DFT results

K3NaS2 [Ibam] by r²SCAN+rVV10 => ΔE_hull 42 meV/atom, E_coh 2.92 eV atom⁻¹, theoretical density 1.96 g/cc
changoite (Na2Zn(SO4)2·4H2O) by r2SCAN => CBM effective mass 0.53 m_e
C25H28O4 [P1, no. 1] by r²SCAN+rVV10 => ΔE_hull 150 meV/atom, E_coh 4.92 eV atom⁻¹, theoretical density 1.35 g/cc
BiO6Pr3 [R-3, no. 148] by r²SCAN shifted to the HSE06 gap => no(589 nm) 2.17, refractive index for 589 nm light polarised parallel to the c-axis 2.15
Hf3VRh2 [P4/mmm] by r2SCAN (remark: metallic, and in good metals electrons carry most of the heat) => B/G 2.80, longitudinal elastic wave velocity (vl) 4.34 km s⁻¹, shear wave velocity 2.14 km s⁻¹, mean sound speed 2.40 km s⁻¹, TD 275 K, lower limit of lattice thermal conductivity 0.71 W/mK
AcBaP2Pd2 [P-3m1, no. 164] by r2SCAN => real part of the relative permittivity at 633 nm 7.2, imaginary permittivity ε″ at 633 nm 12
CCoFe2Sn [Cmmm, no. 65] by r2SCAN => maximum ρλ over the transport axes 28.5 ×10⁻¹⁶ Ω m²
La6Zn7 [R-3m, no. 166] by r2SCAN => La 5d orbital occupancy per atom 2.7, centroid of the occupied La 5d PDOS (EF = 0) -1.40 eV, La 4f orbital occupancy per atom 0.2, centroid of the occupied La 4f PDOS (EF = 0) -0.83 eV, Zn 3d orbital occupancy per atom 10, centroid of the occupied Zn 3d PDOS (EF = 0) -7.22 eV
CoLa2MgSn [P4/mmm, no. 123] by r2SCAN => intensity reflection coefficient at 450 nm 46 %, intensity reflection coefficient at 550 nm 48 %, intensity reflection coefficient at 633 nm 46 %, intensity reflection coefficient at 650 nm 47 %
C4H12AlN [P21/c] by r²SCAN+rVV10 => ΔE_hull 216 meV/atom, E_coh 3.93 eV atom⁻¹, theoretical density 1.06 g/cc
B2CTh [R-3m, no. 166] by r2SCAN => Fermi-level DOS projected onto Th 6d orbitals (per eV per Th atom) 0.21, Fermi-level DOS projected onto Th 5f orbitals (per eV per Th atom) 0.19, Fermi-level DOS projected onto B 2p orbitals (per eV per B atom) 0.071, Fermi-level DOS projected onto C 2p orbitals (per eV per C atom) 0.084
B4Mo5V [P4/m, no. 83] by r2SCAN => mean imaginary dielectric constant ε₂ due to interband transitions at wavelengths of 800 to 2500 nm 53
Fe3Ir [P2/m, no. 10] by r2SCAN => bare conduction-electron plasma energy Ep 5.47 eV, lowest principal unscreened plasma frequency 5.10 eV, first (lowest) plasmon energy 14.63 eV, −ε′/ε″ (633 nm) 0.28, solar absorptance αs (opaque) 36 %, daylight transmittance of a 10 nm film 23 %
Ce6Ni6P17 [I-43m, no. 217] by r2SCAN => N(EF) 0.42 per eV per atom
CaGe2Pt5 [Immm, no. 71] by r2SCAN => bandwidth of hyperbolic dispersion 0.00 eV, mean imaginary dielectric constant ε₂ due to interband transitions at wavelengths of 800 to 2500 nm 36
GaMgPt [P6_3/mmc, no. 194] by r2SCAN => plasma frequency ωp 7.21 eV, square root of the mean-square Fermi velocity 10.4 ×10⁵ m/s, product of resistivity and mean free path 10.2 ×10⁻¹⁶ Ω m², lowest Drude plasma frequency 6.48 eV, ħω_p (max) 7.54 eV, ρλ product along the best axis 9.35 ×10⁻¹⁶ Ω m²
Cl6KSbTl2 [R3, no. 146] by r²SCAN + spin-orbit coupling => spin splitting of the valence band 0.00 meV, spin-splitting energy ΔE (CB) 5 meV, conduction-band spin-splitting coefficient α 0.11 eV Å
C2GaNb4 [R-3m, no. 166] by r2SCAN => incompressibility 201 GPa
Ca3LaTe4 [I4/mmm] by r²SCAN+rVV10 => Ca–Te nearest-neighbor distance 3.14 angstrom, La–Te nearest-neighbor distance 3.19 angstrom
BiFO2Sn [P2_1/m, no. 11] by r²SCAN shifted to the HSE06 gap + spin-orbit coupling => index of refraction at 589 nm for light polarized 9° from the c-axis 2.38, refractive index along the b axis at 589 nm 2.45, index of refraction at 589 nm approximately perpendicular to the bc-plane 2.53
InLaSr [P3m1, no. 156] by r2SCAN => maximum ρλ over the transport axes 255 ×10⁻¹⁶ Ω m²
AsCaNi [P6_3/mmc, no. 194] by r2SCAN => intensity reflection coefficient at 450 nm 42 %, intensity reflection coefficient at 550 nm 38 %, intensity reflection coefficient at 633 nm 52 %, intensity reflection coefficient at 650 nm 55 %
ditungsten carbide (W2C) [P-31m, no. 162] by r2SCAN => real part of the relative permittivity at 633 nm 1.3, imaginary permittivity ε″ at 633 nm 19
I6LiNaSn2 [R3, no. 146] by r²SCAN+rVV10 => E_form -0.85 eV atom⁻¹